Calculated properties

Q: What does r²SCAN give for Nd-substituted polar orthorhombic HfO2 with Nd on 6.25% of cation sites and 1.56% of the O sites vacant to compensate it ((001) film with εxx = εyy = -2% in the film plane, one quasirandom Hf30Nd2O63 supercell, monodomain, index 1 for the long axis, index 3 for the polarization direction relative to fluorite) (remark: not checked against measurements)?
A: The substrate-clamped piezoelectric constant d33,f in the out-of-plane direction is -2.08 pm/V.

Task: estimate the r²SCAN result for Si substituting for Ru at the unstable stacking fault for 1/3[-12-10] slip on (10-10) in hexagonal Ru in P63/mmc (remark: not checked against measurements).
Answer: ΔE_seg (site adjacent to the fault plane, nearest position, negative = segregation favored) -0.287 eV and E_seg at the most stable site near the fault, negative for binding -0.737 eV

Q: What does HSE06-D3(BJ)//r2SCAN+rVV10 give for the reaction Si-H* + SiMe3(NMe2) → Si-NMe2* + SiHMe3 (SiMe3(NMe2) = (dimethylamino)trimethylsilane) on Si(110) at 1 ML H coverage (one H on every top-layer Si) (cell footprint 1.25 nm²) (remark: not checked against measurements)?
A: The energy change of reaction from isolated reactants to adsorbed products is -0.23 eV, the ΔE_rxn (separated reactants → separated products) is 0.16 eV and the energy required to desorb the gaseous product is 0.40 eV.

Q: What does r2SCAN on HSE06 geometries give for interstitial oxygen paired with silicon-site phosphorus in beta-Si3N4 in P63/m (charge 0, spin 1/2, about Cs symmetry, nucleus: P with 1 O at 1.49 Å and 3 N at 1.66 to 1.69 Å, part of the defect, 3.0 Å from the atom with the most spin) (remark: the isotropic part lacks core polarization)?
A: The isotropic hfcc a(³¹P) is -1.09 MHz and the ³¹P anisotropic hyperfine coupling constant b (A∥ = a + 2b) is 0.85 MHz.

Q: What does transition-state theory on r2SCAN+rVV10 give for one NH3 molecule in SiO2 (amorphous, low density) (diffusion bottleneck of a single cell, in an Si9O9 ring, centered 2.26 Å from the closest atom of the guest-free glass, closest contact d(H–O) = 2.16 Å) (remark: not checked against measurements; the glass is a bond-switching model; may hold only below about 10^2 Pa; a lower path may be missing; uncertain by an order of magnitude or more; a real film may be far more permeable)?
A: The common logarithm of that cell's permeation coefficient in mol/(m s Pa) for a dilute gas at 25 °C is -19.7.

Task: estimate the PBE0-D3(BJ)//ωB97X-D3(BJ) result for gaseous AlH(NEtMe2) (name: (ethyldimethylamine)hydridoaluminium) (remark: not checked against measurements; more diffuse functions might bind the anion more; the ion is at best metastable).
Answer: E(neutral) − E(anion) at the optimised anion geometry (weakly bound fragments) 0.42 eV

Task: estimate the harmonic transition-state theory on optB88-vdW//rev-vdW-DF2 result for the elementary step CH3F* + * → CH3* + F* on TaSi2(10-12) with Si termination (remark: the same calculation in rev-vdW-DF2 missed its lab check on barriers).
Answer: base-10 logarithm of the forward reaction rate constant in s⁻¹ at 200 °C 5.1, base-10 logarithm of the forward reaction rate constant in s⁻¹ at 300 °C 6.3, base-10 logarithm of the forward reaction rate constant in s⁻¹ at 400 °C 7.2, log10 of the reverse reaction rate per site in s⁻¹ at unit coverages and 300 °C -9.9 and log10 of the reactive uptake coefficient per gas-surface collision at T = 300 °C -5.5

Q: What does HSE06-D3(BJ)//r2SCAN+rVV10 give for the reaction In* + 3 F* + HNMe2(g) → In vacancy + InF2(NMe2)(g) + HF(g) at a top In atom (originally bonded to 6 F) on (01-12)-oriented InF3 surface (simulation cell with a 1.17 nm² cross-section parallel to the surface) (remark: r2SCAN+rVV10 missed its lab check on which materials etch)?
A: The overall reaction energy per atom removed is 5.18 eV.

Task: estimate the HSE06 result for orthorhombic TaNiAs in Pnma (r2SCAN-relaxed structure, b < a < c).
Answer: ρλ along the a axis at constant λ 49.8 ×10⁻¹⁶ Ω m², b-axis ρ₀λ figure of merit in the constant-mean-free-path approximation 55.2 ×10⁻¹⁶ Ω m², (ρ₀λ)_c, constant mean free path 57.1 ×10⁻¹⁶ Ω m² and product of bulk resistivity and electron mean free path ρ0λ (constant λ, conductivity averaged over directions) 53.8 ×10⁻¹⁶ Ω m²

Task: estimate the r2SCAN + Boltzmann transport with a constant mean free path result for YNiIn in P-62m (r2SCAN structure) (remark: this method missed its lab check; so anisotropic that a polycrystal's value can lie far from the mean).
Answer: weak-field ordinary Hall coefficient at 295 K with the magnetic field along the a axis 1.01 ×10⁻¹⁰ m³/C, RH (ordinary, B → 0, B ∥ c, T = 295 K, negative if electron-like) 5.11 ×10⁻¹⁰ m³/C and directional mean of the ordinary Hall coefficient for ωcτ ≪ 1 at 295 K (RH < 0 for electrons) 2.38 ×10⁻¹⁰ m³/C

Q: What does transition-state theory on rev-vdW-DF2//r2SCAN+rVV10 give for the reaction O-H* + HfCp2Me2 → O-Hf(C5H5)Me2* + CpH (HfCp2Me2 = bis(cyclopentadienyl)dimethylhafnium) on TiN(111), with a full layer of O in the places of the next N, and H on one O in three (0.93 nm² cell, gas at 10 Pa) (remark: this method missed its lab check on sticking probabilities; a lower path may exist; a structure isn't fully relaxed; crowded by its periodic images; the path was followed in a higher electronic state; the saddle may be that of another motion; with estimated vibrations)?
A: The log10 of the surface reaction rate constant relative to the adsorbed state, k in s⁻¹, T = 250 °C is -2.8.

Q: What does LAK ΔSCF on r2SCAN geometries give for an O atom (neighbours Ga at 1.86 Å (which has 4 O), Ga at 1.89 Å (5 O), Ga at 1.98 Å (4 O); 2.69 Å from the defect) at interstitial H (charge -1; as H on metal; nearest metals Ga at 1.6 Å, Ga at 2.3 Å, Ga at 2.6 Å, Ga at 2.7 Å and Ga at 3.1 Å) in Ga2O3 in the amorphous phase (remark: not checked against measurements; a learned potential made the glass; usually not the lowest form at this charge; includes a lasting rearrangement of the glass; without the cell's charged background, about 0.2 eV higher per unit of positive charge)?
A: The EB(O 1s) − ⟨EB(O 1s, defect-free film)⟩ is 0.26 eV.

Q: What does r2SCAN+rVV10 give for the reaction La-O + HF → La-F + H-O of one molecule with one La-O bond in La2Si2O7 glass (single site chosen for a low-energy TS and product: bond length 2.36 Å, La under attack bound to 7 O, departing O bound to 3 La with angles of 109° and 110° to that bond) (remark: this method missed its lab check on reaction energies; a learned potential made the glass; other bonds change too; the search is unsure in glasses with a metal; the molecule falls apart with no barrier; the attacked bond doesn't fully break)?
A: The G(products) − G(reactants) at 25 °C with each gas at 1 bar is -2.20 eV, the G(products) − G(reactants) at 400 °C with each gas at 1 bar is -1.67 eV and the G(products) − G(reactants) at 900 °C with each gas at 1 bar is -0.98 eV.

Task: estimate the r2SCAN + T-matrix and Boltzmann transport result for indium-site calcium in InAs (charge -1, defect conc. 1E20 cm-3, w/o free-carrier scattering) (remark: this method missed its lab check on dopants that give free carriers; the defect's scattering is probably a little low; the host's gap nearly or wholly closes in this functional).
Answer: lattice thermal conductivity at room temperature with defect scattering from force-constant changes only 11.6 W/(m·K)

Task: estimate the HSE06 on r2SCAN geometries result for an O atom (bonded to 4 Zn at 1.95 to 2.05 Å) in amorphous In-Ga-Zn-O (In:Ga:Zn = 1:1:4) (melt-quench model no. 3, without defects) (remark: such values missed their lab check; a learned potential made the glass).
Answer: ¹⁷O NMR quadrupolar coupling parameter C_Q -2.05 MHz

Q: What does HSE06 give for wurtzite ZnO with Ti on 2.08% of the cation sites and compensating vacancies on 2.08% of the cation sites (stress-free, one quasi-random Zn46TiO48 cell) (remark: this method missed its lab check)?
A: The calculated band gap (counting any defect levels) is 2.45 eV.

Task: estimate the optB88-vdW on rev-vdW-DF2 geometries result for an ordered monolayer of the thiol C8H18S (R-SH → RS* + ½ H2, R = octyl) on bare (111)-oriented gold surface (surface density 5.49 molecules per nm², 2 in each cell) (remark: not checked against measurements; noisy by about 0.05 eV; without the herringbone reconstruction).
Answer: work function Φ of the uncoated substrate 5.49 eV

Task: estimate the HSE06 on r2SCAN+rVV10 geometries result for Al-substituted polar orthorhombic Hf0.5Zr0.5O2 with Al on 6.25% of cation sites and 1.56% of the O sites vacant to compensate it (ε = +2% (biaxial), (111) film, Hf15Zr15Al2O63 SQS supercell, uniform P reversal, oxygen moving across the cation planes via a Pbcm structure).
Answer: calculated band gap (at the transition state) 5.00 eV

Task: estimate the PBE0-D3(BJ)/SMD//B3LYP-D4 result for the aqueous cleavage of the Ge-Ge bond of GeH2(GeH3)-GeH3 (a cluster model of germanium) by acid hydrolysis with H3O⁺ (3 additional explicit water molecules, 1 M etchant, direct pathway without adduct formation) (remark: this method missed its lab check; the change with temperature is unreliable; ωB97M-V's barriers for Ge and SiGe are far above those from measured etch rates).
Answer: common logarithm of the transition-state theory (TST) rate per bond per second in 1 molar etchant at 80 °C -16.8 and common logarithm of the transition-state theory (TST) rate per bond per second in 1 molar etchant at 160 °C -13.0

Q: What does HISS give for an N dangling bond (backed by three Ga) near the interface of Al2O3 on GaN(0001) (1.3 Å inside GaN from interface 2, Al2O3/GaN on the (000-1) N face) (remark: one site in one model; the same calculation in HSE06 failed its lab check on Si and SiC)?
A: The 0/-1 CTL relative to the GaN VBM is 1.93 eV.

Q: What does HSE06 on r2SCAN geometries give for an In atom (neighbours O at 2.10, 2.14, 2.16 and 2.17 Å; nearest metal Ga at 2.98 Å; 1.85 Å from the defect) at an O vacancy (charge +1; the missing O was bonded to 1 In and 2 Ga; nearest metals Ga at 1.7 Å, In at 1.8 Å, Ga at 2.8 Å, Zn at 3.3 Å and Ga at 3.4 Å) in amorphous In-Ga-Zn oxide (In:Ga:Zn = 1:2:1) (remark: a learned potential made the glass; this form is never the stable one in HSE06)?
A: The s-channel spin population in the atom's projector augmented-wave sphere is 0.087 electrons, the p-projected spin density integrated over the atomic PAW sphere is 0.061 electrons and the net spin of d character in the atom's projector augmented-wave sphere is 0.009 electrons.

Q: What does PW6B95-D3(BJ)//ωB97X-D3(BJ) give for the gas-phase silylation Mo(CH2CHCH2)Cp(CO)2 + SiH4 → Mo(SiH3)Cp(CO)2 + CH3CHCH2 (remark: not checked against measurements)?
A: The enthalpy change of the reaction at 298 K is 38.3 kJ/mol.

Task: estimate the HSE06 result for Ge on Li's site in ferroelectric LiTaO3 in R3c (with the pure elements as reservoirs) (remark: not checked against measurements).
Answer: defect formation energy with EF halfway between the VBM and CBM 0.94 eV, lowest-formation-energy charge state at midgap 3 e, defect formation energy at the valence band maximum (q = +3) -7.29 eV and defect formation energy at the valence band maximum (q = +1) 0.75 eV

Q: What does r2SCAN+rVV10 give for p-toluidine adsorbed on amorphous HfO2 with 6.7 OH per nm² (1.19 nm² cell) (remark: one patch of a glass that a learned potential made)?
A: The nearest-neighbor distance from the molecule's N to surface Hf is 2.46 Å, the nearest-neighbor distance from the molecule's H to surface O is 1.94 Å and the total Bader charge of the adsorbed molecule is 0.05 e.

Q: What does PBE0-D3(BJ) on r2SCAN+rVV10 geometries give for the reaction Zr-O + NH3 → Zr-NH2 + H-O of one molecule with one Zr-O bond in ZrO2 glass (for one 2.03 Å Zr–O bond chosen for its low-energy transition state, attacked Zr coordinated by 7 O, leaving O by 3 Zr, Zr–O–Zr angles 106° and 110° to that bond) (remark: barely checked against measurements; a learned potential made the glass; other bonds change too; probably about 0.2 eV too low, to judge by coupled cluster on molecules; the search is unsure in glasses with a metal; includes the molecule's move from another atom, where it may react more easily; the attacked bond doesn't fully break)?
A: The energy barrier relative to the most stable pre-reaction complex at the bond is 0.64 eV.

Q: What does RPBE give for Pt_Si–V_Si defect complex in tetragonal Pt2Si in I4/mmm (remark: the same calculation in r2SCAN missed its lab check on diffusion in compounds; a lower path may exist)?
A: The migration barrier in the basal plane is 2.13 eV, the Ea for diffusion in the a–b plane, formation energy included, stoichiometric material at 300 °C is 5.91 eV, the migration barrier along c is 2.33 eV and the activation energy for diffusion along c (formation + migration), stoichiometric crystal at 300 °C is 6.12 eV.

Task: estimate the PBEsol + Kubo-Greenwood result for B randomly substituted for Si in tetragonal MoSi2 in I4/mmm (18% of Si sites, equivalent to 12.2 per 100 total lattice sites, no thermal vibrations, isotropic average) (remark: not checked against measurements; the host has few or slow carriers, so it may be off severalfold).
Answer: residual resistivity ρ0 70.9 micro-ohm cm and residual resistivity per unit defect concentration 5.8 μΩ cm per % of sites

Task: estimate the CCSD(T)//ωB97X-D3(BJ) result for H⁺ fragment ion production via e⁻ + ScH2(NH2) → ScH(NH2) + H⁺ + 2e⁻ in the gas phase (remark: not checked against measurements).
Answer: thermochemical threshold Eth(0 K) 16.80 eV

Task: estimate the ωB97M-V//ωB97X-D3(BJ) result for the gas-phase dissociative ionization e⁻ + AlCl3(py) → AlCl2(py) + Cl⁺ + 2 e⁻ (py: pyridine) (remark: not checked against measurements).
Answer: thermochemical threshold Eth(0 K) 18.46 eV

Task: estimate the r²SCAN result for a Ga atom (bonded to 4 O; 3.34 Å from the defect) at an O vacancy holding one H (charge +1; as H on metal; the missing O was bonded to 3 In; nearest metals In at 2.1 Å, In at 2.1 Å, In at 2.6 Å, In at 3.3 Å and Zn at 3.5 Å) in amorphous In-Ga-Zn-O (In:Ga:Zn = 2:1:2) (remark: not checked against measurements; a learned potential made the glass; without the cell's charged background, about 0.2 eV higher per unit of positive charge; with the core hole its sign may differ).
Answer: initial-state gallium 1s core-electron binding energy minus its mean value in the film without defects 0.18 eV and initial-state Ga 1s core-level binding energy shift relative to the same atom in the defect-free structure 0.06 eV

Task: estimate the r2SCAN+rVV10//rev-vdW-DF2 result for CH3C* on Si/Ti-terminated Ti5Si3(0001) (1.44 nm² of surface per periodic cell) (remark: not checked against measurements; run without spin, with rev-vdW-DF2's change with spin added).
Answer: average formation energy per adsorbate with respect to CH4 and H2 gases, 4.2 adsorbates/nm² 1.33 eV

Task: estimate the r²SCAN result for an O atom (bonded to 3 In and 1 Ga; 3.88 Å from the defect) at an O vacancy holding two H (charge +2; as one H on metal and a hydroxyl; the missing O was bonded to 4 In; nearest metals In at 2.1 Å, In at 2.2 Å, In at 2.3 Å, In at 2.6 Å and In at 3.6 Å) in amorphous indium gallium oxide with an atomic In:Ga ratio of 2:1 (remark: such values missed their lab check; a learned potential made the glass).
Answer: ¹⁷O NMR quadrupolar coupling parameter C_Q 1.52 MHz and EFG tensor asymmetry 0.48